When NaCuHfS₃ [Cmcm] is calculated with r²SCAN, the CBM effective mass is 0.67 m₀.
We ran r2SCAN+rVV10 on C₄H₁₄F₆N₈S₂Si [P1̄] and found that its CBM effective mass is 2.70 m₀.
We ran r2SCAN+rVV10 on K3SbS3 [P213] and found that its CBM effective mass is 1.70 m₀.
We ran r²SCAN on KNa₂P₃O₆N₃H₃·2H₂O [P1̄] and found that its CBM effective mass is 0.53 m₀.
When C₃₂H₃₀O₈S₂ [P1̄] is calculated with r2SCAN+rVV10, the CBM effective mass is 4.20 m₀.
When FeSc₂SnO₆ [P1] is calculated with r2SCAN+U, the CBM effective mass is 0.55 m₀.
When BaLaON [Pca21] is calculated with r²SCAN, the CBM effective mass is 0.48 m₀.
We ran r²SCAN on Ba₄Hf₃O₁₀ [I4/mmm] and found that its CBM effective mass is 0.74 m₀.
We ran r2SCAN+rVV10 on K₆OSe₂ [P3̄m1] and found that its CBM effective mass is 0.36 m₀.
We ran r2SCAN+rVV10 on C₃₅H₂₄N₂O₁₄Rh₂ [P1̄] and found that its CBM effective mass is 2.40 m₀.
We ran r²SCAN on Rb₂NiPu₃O₁₂ [R3̄m] and found that its CBM effective mass is 8.40 m₀.
When Cs₂CaCdBi₂ [P4̄m2] is calculated with r2SCAN+rVV10, the CBM effective mass is 0.12 m₀.
We ran r2SCAN+rVV10 on C13H21Cl2FN2Pd [P-1] and found that its CBM effective mass is 7.80 m₀.
We ran r2SCAN+U on CaFe3(CO3)4 [R3] and found that its CBM effective mass is 7.60 m₀.
When Zn₂NiMn₃O₈ [C2/m] is calculated with r2SCAN+U, the CBM effective mass is 0.94 m₀.
We ran r2SCAN+U on Mn₃Sn(PO₄)₆ [P1] and found that its CBM effective mass is 32.00 m₀.
We ran r²SCAN on EuReN₃ [C2/c] and found that its CBM effective mass is 1.90 m₀.
We ran r2SCAN+rVV10 on K3Pm2DyS6 [C2/m] and found that its CBM effective mass is 0.56 m₀.
We ran r²SCAN on AuGaCr₄S₈ [F4̄3m] and found that its CBM effective mass is 0.49 m₀.
We ran r²SCAN on K2CaH4 [I4/mmm] and found that its CBM effective mass is 0.99 m₀.
We ran r2SCAN+rVV10 on ErCl₃ [C2/m] and found that its CBM effective mass is 1.30 m₀.
When Ti₂O(PO₄)₂ [P1̄] is calculated with r²SCAN, the CBM effective mass is 20.00 m₀.
We ran r2SCAN+U on NaFeF3 [Pnma] and found that its CBM effective mass is 0.56 m₀.
We ran r2SCAN+U on Ba2MgMo4O10(SeO3)4 [P1] and found that its CBM effective mass is 36.00 m₀.